Computed values

Si(110), with one H on each top Si atom versus amorphous SiO2 with 4.1 OH per nm², initial uptake of Ge2H6 with no inhibitor, precursor at 10 Pa / transition-state theory on r2SCAN+rVV10 (no better than guessing on published processes) (remark: this method missed its lab check on sticking probabilities; first steps on ideal surfaces, not a film's selectivity; one patch of a glass that a learned potential made; the slab has a lower form; this approach missed its lab check on selectivity; uptake on H-terminated Si(110) is rough) / log10(rate on H-terminated Si(110) / rate on SiO2) at 400 °C: -6.8 / log10(rate on H-terminated Si(110) / rate on SiO2) at 500 °C: -5.8 / log10(rate on H-terminated Si(110) / rate on SiO2) at 600 °C: -5.0